We ran r2SCAN meta-GGA on a neutral missing O atom (V_{O}) in Na4BaTi2Si10B2O30 (#2) (under oxygen-rich conditions) and found that its formation energy E_f is 5.28 eV.
When the (20-1) surface plane of Sc7Mg5 (#8) is calculated with r2SCAN meta-GGA (remark: on the Mg side of (20−1), with the saddle 0.22 eV below the gas), the E_a(H2(g) dissociative adsorption, r2SCAN) is 0 eV.
We ran r2SCAN meta-GGA on TlGeF5 (#15) and found that its formation energy per atom is -2.51 eV atom⁻¹.
When LaPr3 (#139) is calculated with r2SCAN meta-GGA (remark: 4f levels left out), the calculated band-gap energy is 0.00 eV.
When the (001) surface of ScNi2Ge3 (I4/mmm) (no spin) is calculated with r2SCAN meta-GGA, the WF is 4.45 eV.
When BaSn3O4 (#190) is calculated with G₀W₀@r²SCAN, the calculated E_g (G0W0) is 3.05 eV.
We ran r²SCAN+rVV10 on the (01-15) surface plane of Sc4Sb3S (#166) and found that its WF is 4.00 eV.
When the (100) surface plane of Fe13Co3 (#123) is calculated with r2SCAN meta-GGA, the γ_surf is 2.65 J m⁻².